DFT results

InScBi [P4/nmm]
functional: r2SCAN
remark: doubtful
mean distance to the nearest neighbour: 3.058 Å

NiAgSn2 [P21/m], -4.5% uniaxial strain along [010], other dimensions held
functional: PBEsol
mean distance to the nearest neighbour: 2.627 Å
shortest distance from Sn to its first shell of neighbours: 2.618 Å
longest distance from Sn to its first shell of neighbours: 3.369 Å

wurtz-stannite MgCu2SiS4, +1% biaxial strain in the (001) plane, other dimensions held
functional: HSE06
mean distance to the nearest neighbour: 2.227 Å
shortest distance from Mg to its first shell of neighbours: 2.444 Å
longest distance from Mg to its first shell of neighbours: 2.496 Å

V5Pd2 [I4/mmm], on the lattice of Ta5Pd2
functional: r2SCAN
mean distance to the nearest neighbour: 2.725 Å
mean distance from the V site to its first shell of neighbours: 2.925 Å

alpha-SnSe [Pnma], +3.38% shear strain between [010] and [001]
functional: r²SCAN+rVV10
mean distance to the nearest neighbour: 2.756 Å
shortest distance from Sn to its first shell of neighbours: 2.756 Å
longest distance from Sn to its first shell of neighbours: 2.782 Å

Mo2C [Pbcn], +1.5% biaxial strain in the (100) plane, other dimensions held
functional: r2SCAN
mean distance to the nearest neighbour: 2.109 Å
shortest distance from C to its first shell of neighbours: 2.109 Å
longest distance from C to its first shell of neighbours: 2.153 Å

B1 LaS, on the lattice of ThS
functional: r2SCAN
mean distance to the nearest neighbour: 2.862 Å
mean distance from the La site to its 6 nearest neighbours: 2.862 Å

HfCrNi6 [Pmm2], on the lattice of TaCrNi6
functional: PBEsol
mean distance to the nearest neighbour: 2.402 Å
mean distance from the Hf site to its 12 nearest neighbours: 2.561 Å

Lu2Cu2SrPbS6 [Amm2], +1.5% uniaxial strain along [100], other dimensions held
functional: HSE06
mean distance to the nearest neighbour: 2.509 Å
shortest distance from Sr to its first shell of neighbours: 2.981 Å
longest distance from Sr to its first shell of neighbours: 3.092 Å

ZrTe [P63/mmc], on the lattice of TiTe
functional: r2SCAN
mean distance to the nearest neighbour: 2.792 Å
mean distance from the Zr site to its 6 nearest neighbours: 2.792 Å

Al4SnC2Se [P-6m2], on the lattice of Sc4SnC2Se
functional: r2SCAN
mean distance to the nearest neighbour: 2.453 Å
mean distance from the Al site to its 3 nearest neighbours: 2.252 Å

Na2ScAsSe2S2 [P2/m], on the lattice of Na2ScSbSe2S2
functional: HSE06
mean distance to the nearest neighbour: 2.748 Å
mean distance from the As site to its 6 nearest neighbours: 2.674 Å

ZrTa3C4 [C2/m], +1.6% uniaxial strain along [100], other dimensions held
functional: r2SCAN
mean distance to the nearest neighbour: 2.243 Å
shortest distance from Zr to its first shell of neighbours: 2.311 Å
longest distance from Zr to its first shell of neighbours: 2.324 Å

LaAu2CuGa2 [P-3m1], on the lattice of LaAu2AgGa2
functional: PBEsol
mean distance to the nearest neighbour: 2.752 Å
mean distance from the Cu site to its 12 nearest neighbours: 2.914 Å

Mg2Zn3S2Te3 [R3m], -3% uniaxial strain along [1-100], other dimensions held
functional: HSE06
mean distance to the nearest neighbour: 2.476 Å
shortest distance from S to its first shell of neighbours: 2.332 Å
longest distance from S to its first shell of neighbours: 2.495 Å

CF4 phase II, +1.5% biaxial strain in the (001) plane, other dimensions held
functional: HSE06+D3
mean distance to the nearest neighbour: 1.326 Å
shortest distance from C to its first shell of neighbours: 1.325 Å
longest distance from C to its first shell of neighbours: 1.326 Å

zircon LuVO4, +3% biaxial strain in the (001) plane, other dimensions held
functional: HSE06
mean distance to the nearest neighbour: 1.818 Å
shortest distance from O to its first shell of neighbours: 1.709 Å
longest distance from O to its first shell of neighbours: 1.709 Å

orthorhombic Ti3Sn, +3.38% shear strain between [100] and [010]
functional: r2SCAN
mean distance to the nearest neighbour: 2.813 Å
shortest distance from Sn to its first shell of neighbours: 2.857 Å
longest distance from Sn to its first shell of neighbours: 3.097 Å

Pt6Te5S [R32], on the lattice of Pd6Te5S
functional: PBEsol
mean distance to the nearest neighbour: 2.697 Å
mean distance from the Pt site to its 8 nearest neighbours: 2.758 Å

C6H10Cl4N4Ni [P-1], on the lattice of C6H10Cl4N4Pt
functional: r²SCAN+D3(BJ)
mean distance to the nearest neighbour: 1.272 Å
mean distance from the Ni site to its 4 nearest neighbours: 2.191 Å

PdAu2In [P3m1], -2.25% uniaxial strain along [11-20], other dimensions held
functional: r2SCAN
mean distance to the nearest neighbour: 2.767 Å
shortest distance from In to its first shell of neighbours: 2.713 Å
longest distance from In to its first shell of neighbours: 3.088 Å

Ga2B2N3As [Imm2], on the lattice of Al2B2N3As
functional: r²SCAN+rVV10
mean distance to the nearest neighbour: 1.713 Å
mean distance from the Ga site to its 3 nearest neighbours: 1.824 Å

ZnCdP8 [P-1], on the lattice of ZnCdAs8
functional: PBEsol
mean distance to the nearest neighbour: 2.319 Å
mean distance from the P site to its first shell of neighbours: 2.400 Å

SrLuF5 [Immm], on the lattice of SrScF5
functional: HSE06
mean distance to the nearest neighbour: 2.110 Å
mean distance from the Lu site to its 6 nearest neighbours: 2.084 Å

Sn3HfS3Se5 [P3m1], +2% biaxial strain in the (0001) plane, other dimensions held
functional: r²SCAN+rVV10
mean distance to the nearest neighbour: 2.660 Å
shortest distance from S to its first shell of neighbours: 2.572 Å
longest distance from S to its first shell of neighbours: 2.626 Å

Ta4N5 [I4/m], -4.5% uniaxial strain along [100], other dimensions held
functional: r2SCAN
mean distance to the nearest neighbour: 2.072 Å
shortest distance from Ta to its first shell of neighbours: 2.011 Å
longest distance from Ta to its first shell of neighbours: 2.204 Å

CH7Al3O [P-1], on the lattice of CH7Ga3O
functional: rVV10
mean distance to the nearest neighbour: 1.525 Å
mean distance from the Al site to its first shell of neighbours: 1.645 Å

BiAlB2O6 [C2], +1.12% shear strain between [100] and [010]
functional: PBEsol
mean distance to the nearest neighbour: 1.481 Å
shortest distance from B to its first shell of neighbours: 1.345 Å
longest distance from B to its first shell of neighbours: 1.407 Å

KH2PO3Se [Cm], +3.6% shear strain between [100] and [010]
functional: r2SCAN
mean distance to the nearest neighbour: 1.516 Å
shortest distance from P to its first shell of neighbours: 1.527 Å
longest distance from P to its first shell of neighbours: 1.585 Å

C2Cl4N3P [Cmcm], +1% biaxial strain in the (001) plane, other dimensions held
functional: HSE06+D3
mean distance to the nearest neighbour: 1.553 Å
shortest distance from P to its first shell of neighbours: 1.607 Å
longest distance from P to its first shell of neighbours: 1.607 Å

Pd3TaTeSe7 [Pm], +2.4% uniaxial strain along [001], other dimensions held
functional: r²SCAN+D3(BJ)
mean distance to the nearest neighbour: 2.526 Å
shortest distance from Pd to its first shell of neighbours: 2.487 Å

Cu4ZnCdAl2Te8 [Amm2], +1% biaxial strain in the (001) plane, other dimensions held
functional: r2SCAN
mean distance to the nearest neighbour: 2.613 Å
shortest distance from Cd to its first shell of neighbours: 2.812 Å
longest distance from Cd to its first shell of neighbours: 2.813 Å